r2SCAN+rVV10 predicts that Cs2HgPdCl6 (I4/mmm) has a distance to the next valence band of 0.53 eV.